According to HSE06, Sn₃Cu₂AgS₈ (tin copper silver sulfide) (space group R3̄m) has a formation energy of -0.35 eV per atom. In the lab, unstrained TiMgO3 (R-3) shows a band gap of 3.7 eV (298 K). According to B3PW91, ilmenite-type TiMgO₃ (uniaxial [0001] strain of -3%) has a computed smallest direct gap of 5.633 eV.